{"compound": "gas-phase dissociation HfEtCl2 → HfEtCl + Cl", "method": "B2GP-PLYP-D3(BJ)//ωB97X-D3(BJ)", "remark": "not checked against measurements; the spin-orbit correction may lower a closed shell slightly too much", "bond strength (BDE, 0 K) [eV]": 5.21}
{"compound": "TiN(111), with a full layer of O in the places of the next N, and H on one O in three versus amorphous HfO2 with 6.7 OH per nm²", "system": "initial uptake of MoO2Cl2 after the inhibitor butanethiol (100 Pa; a full layer wherever it stays), precursor at 10 Pa", "method": "transition-state theory on rev-vdW-DF2//r2SCAN+rVV10 (no better than guessing on published processes)", "remark": "this method missed its lab check on sticking probabilities; first steps on ideal surfaces, not a film's selectivity; one patch of a glass that a learned potential made; the limits are for a further step that takes 1 s or no time; this approach missed its lab check on selectivity; uptake on oxidised TiN is rough", "lower-bound log₁₀ uptake-rate ratio, oxidised TiN/HfO2, at 250 °C": -1.7, "upper end of the estimated range of log10 of the oxidized TiN to HfO2 uptake rate ratio at 250 °C": 4.9}
{"compound": "amorphous SiO2 surface at a coverage of 4.1 OH per nm²", "system": "C atom (in C2H6HfO2; bonded to 3 H and O; 3.2 Å above the adsorbate-free surface's top heavy atom) of the adsorbed product of the step O-H* + O-Hf(OMe)3* → (O)2Hf(OMe)2* + MeOH (earlier: Hf(OMe)4 monomer binds at O-H and loses OMe as MeOH), adsorbed at a surface density of 0.69 × 10¹⁴ per cm²", "method": "r2SCAN on r2SCAN+rVV10 geometries", "remark": "one small patch, and a learned potential made the glass; the surface is metastable, as it has a lower form; the product may have lower forms", "ground-state partial charge on C from Bader analysis [e]": 0.56, "atoms-in-molecules (AIM) charge on C with the core vacancy present and its charge counted [e]": -0.51, "extra electrons in the adsorbate's Bader volumes with the core hole relative to the ground state (overestimate of charge transfer)": 0.13}
{"compound": "nonpolar orthorhombic Pbcn HfO2 co-doped with 3.12 cat.% Y and 3.12 cat.% Sc and charge-compensated by vacancies on 1.56% of the oxygen sites", "system": "fully relaxed, single Hf30YScO63 SQS", "method": "r2SCAN+rVV10", "effective coordination number (ECN) of Y": 5.9, "mean bond length at Y sites [Å]": 2.244, "effective coordination number (ECN) of Hf": 5.8, "mean bond length at Hf sites [Å]": 2.079, "effective coordination number (ECN) of Sc": 4.9, "mean bond length at Sc sites [Å]": 2.048}
{"compound": "Si(ads) on Ti5Si3(0001), mixed Si–Ti termination", "system": "1.44 nm² of surface per periodic cell", "method": "rev-vdW-DF2", "remark": "not checked against measurements; lies above a mixture of thinner and denser layers in rev-vdW-DF2; the program warned about an electronic state", "adlayer formation energy per adsorbate at 8.3/nm², with gaseous SiH4 and H2 as reference states [eV]": -0.34, "adlayer formation energy per adsorbate at 10.4/nm², with gaseous SiH4 and H2 as reference states [eV]": -0.33, "adlayer formation energy per adsorbate at 12.5/nm², with gaseous SiH4 and H2 as reference states [eV]": -0.32}
{"compound": "alpha-alumina", "system": "H_i-N_O, most favourable atomic arrangement for each defect charge", "method": "HSE06", "remark": "not checked against measurements", "(+1/0) defect level above the top of the valence band [eV]": 0.98, "linear pressure coefficient of ε(+1/0) − E_VBM [meV/GPa]": -7, "pressure coefficient of the (+1/0) transition level relative to the conduction band, as depth below the CBM [meV/GPa]": 59}
{"compound": "Ge(100)-(2×1), with one Cl on each dimer atom", "system": "etch step (*Ge)GeCl3 → *GeCl + GeCl2(g) (GeCl2 leaving; once the site has reacted with 2 HCl), 1.28 nm² cell", "method": "HSE06-D3(BJ)//r2SCAN+rVV10 with a ωB97M-V cluster correction", "remark": "r2SCAN+rVV10 missed its lab check on barriers; includes the strain of a crowded layer", "energy barrier [eV]": 1.05, "energy barrier of the back reaction from the adsorbed products [eV]": 1.02}
{"compound": "A15 Nb3Si", "space_group": "#223", "system": "r2SCAN-relaxed structure", "method": "r2SCAN + SOC", "remark": "the lattice has imaginary phonons at 295 K in one or more functionals", "⟨vF⟩ [×10⁵ m/s]": 3.00}
{"compound": "initially bare Al(110), after adsorbing 1.1 S per nm²", "system": "0.90 nm² cell", "method": "r2SCAN+rVV10", "Bader charge state (average net charge) of newly added S attached to 2 Al [e]": -1.51, "mean S-Al bond length for added S bonded to 2 Al [Å]": 2.230}
{"compound": "wurtzite ZnO co-doped with Li (16.7% of cation sites) and Al (16.7% of cation sites)", "system": "fully relaxed, single Zn32Li8Al8O48 SQS", "method": "LDA", "remark": "not checked against measurements", "longitudinal acoustic velocity along c (open circuit) [km s⁻¹]": 6.49}
{"compound": "gas-phase dissociative electron attachment e⁻ + GeMe3(vinyl) → GeMe3⁻ + C2H3", "method": "B2GP-PLYP-D3(BJ)//ωB97X-D3(BJ)", "remark": "not checked against measurements", "thermochemical threshold at 0 K [eV]": 2.64}
{"compound": "amorphous indium gallium zinc oxide with an atomic ratio of In:Ga:Zn = 10:1:1", "system": "In atom (bonded to 6 O at 2.09 to 2.43 Å), defect-free, melt-quenched sample 2", "method": "HSE06 on r2SCAN geometries", "remark": "such values missed their lab check, which had only other elements; a learned potential made the glass", "indium-115 quadrupolar coupling C_Q [MHz]": 200}
{"compound": "a 6-atom Cu cluster on W(110)", "system": "lowest flat-lying form", "method": "r2SCAN+rVV10", "minimum intra-cluster Cu-Cu bond length [Å]": 2.54, "d_min(W_surf) [Å]": 2.43, "Bader net charge on the supported cluster (positive = electron-deficient) [e]": -1.26, "net Hirshfeld spin moment of the cluster [μB]": 0.0, "cluster/support interaction energy with the isolated cluster kept at its adsorbed geometry (positive for attraction) [eV]": 15.29}
{"compound": "bare C54-TiSi2(001)", "system": "MoOCl4 adsorbed, 1.57 nm² cell", "method": "r2SCAN+rVV10", "remark": "a lower, reacted state exists; the slab has a lower form", "Δμz of the cell on adsorption, with z along the outward normal and positive meaning positive end outward [e Å]": -1.25, "ΔWF upon adsorption [eV]": 1.41, "vibrational zero-point term in the adsorption energy [eV]": 0.03, "ΔS_ads (harmonic, 250 °C, 1 bar) [J/(mol K)]": -205}
{"compound": "underdense amorphous InGaZnO4 of density 5.53 g/cm³", "system": "O atom (bonded to 2 In and 2 Zn; 3.35 Å from the defect) at an O vacancy holding one H (charge +1; as H on metal; the missing O was bonded to 3 In and 1 Ga; nearest metals Ga at 1.9 Å, In at 2.2 Å, In at 2.4 Å, In at 2.6 Å and Zn at 3.3 Å)", "method": "HSE06 on r2SCAN geometries", "remark": "such values missed their lab check; a learned potential made the glass; includes a lasting rearrangement of the glass", "¹⁷O QCC (C_Q) [MHz]": -2.90}
{"compound": "TiO2 anatase", "system": "(001) film strained 50% of the way to the lattice of SrVO3, space group I41/amd, the ideal anatase cell's axes a ≤ b", "method": "LDA", "remark": "the same calculation in r2SCAN+rVV10 missed its lab check; r2SCAN+rVV10 missed a lab check of how strain shifts anatase's soft mode", "ω_soft (E ∥ a) [1/cm]": 233, "soft phonon frequency for polarization along b [1/cm]": 233, "soft TO mode frequency for E ∥ c [1/cm]": 350, "ratio of the soft-mode dielectric strength to the ionic permittivity along a": 0.80, "ratio of the soft-mode dielectric strength to the ionic permittivity along b": 0.80, "fractional soft-mode contribution to ε_ion along c": 1}
{"compound": "added Al atom in a-Al2SiO5", "system": "for q = 0, averaged over cells with only the lowest-energy site of each counted", "method": "r2SCAN", "remark": "not checked against measurements; a learned potential made the glass", "formation energy with μ_Al = E(bulk Al) [eV]": 1.24, "E_sol (ref. free Al atom) [eV]": -2.34}
{"compound": "gas-phase reaction ReCp(CO)2(SMe2) → ReCp(CO)(SMe2) + CO", "method": "a collision-limit estimate on CCSD(T)//PBE0-D3(BJ)", "remark": "not checked against measurements", "common logarithm of an upper bound on the high-pressure-limit rate constant in s⁻¹ at 200 °C": -10.9, "common logarithm of an upper bound on the high-pressure-limit rate constant in s⁻¹ at 300 °C": -5.8, "common logarithm of an upper bound on the high-pressure-limit rate constant in s⁻¹ at 400 °C": -2.2}
{"compound": "gas-phase addition reaction of MoOF4 with BH3 giving MoH(BH2O)F4", "method": "PBE0-D3(BJ)//ωB97X-D3(BJ)", "remark": "not checked against measurements", "298 K enthalpy of the transition structure for elementary step 2 of 2 on the singlet PES relative to infinitely separated reactants [kJ mol⁻¹]": 18.7}
{"compound": "fcc Rh(100) with one adsorbed Si atom per cell", "system": "116 Å² surface cell", "method": "r2SCAN + Boltzmann transport", "remark": "this method missed its lab check", "diffuse scattering fraction 1 - p (0 for specular scattering)": 0.522, "excess resistivity × film thickness per surface, thick-film limit [μΩ cm nm]": 3.47, "diffuse scattering cross section per defect [Å²]": 13.0, "rise in ρd above the clean-surface value, normalised to one defect per nm² [μΩ cm nm]": 0.87}
{"compound": "La-substituted rutile TiO2 (8-f.u. supercell, 2 La_Ti, 1 oxygen vacancy)", "system": "lowest-energy configuration sampled, (110) thin film at +2% biaxial epitaxial strain, space group P1, axes referred to ideal rutile with a ≤ b", "method": "LDA", "remark": "the same calculation in PBEsol on the r2SCAN+rVV10 structure missed its lab check; the rutile cell is partly reconstructed; for one orientation of the dopants", "clamped-ion permittivity ε∞,a": 5.03, "b-axis optical permittivity": 5.16, "optical permittivity ε∞ along c": 5.57}
{"compound": "free-standing (-101) slab of monoclinic (P21/c) HfO2 with 7 cation layers", "system": "without adsorbed species", "method": "HSE06 on r2SCAN+rVV10 geometries", "remark": "not checked against measurements", "γ_surf (mean of both faces) [J/m²]": 1.47, "excess energy over the monoclinic bulk crystal (space group P21/c) [meV per cation]": 454.3, "absolute vacuum-level difference between the two surfaces [eV]": 0.00}
{"compound": "one Ag atom on free-standing graphene with a single C vacancy", "system": "at its deepest site", "method": "r2SCAN+rVV10", "out-of-plane distance from the centre plane of the sheet [Å]": 1.69, "q_Bader(Ag) [e]": 0.47, "Hirshfeld spin population of Ag, N↑ − N↓ [μB]": 0.15, "total spin moment of the cell [μB]": 1, "r_min(Ag–C) [Å]": 2.17}
{"compound": "scandium- and fluorine-doped HfO2 in the nonpolar Pbcn o-phase (3.12% of cation sites and 1.56% of anion sites, respectively)", "system": "fully relaxed, single Hf31ScO63F SQS", "method": "PBEsol", "remark": "not checked against measurements", "shortest axis of the pseudocubic unit cell [Å]": 4.904, "intermediate pseudo-cubic cell parameter [Å]": 5.202, "longest edge of the pseudocubic cell [Å]": 5.716}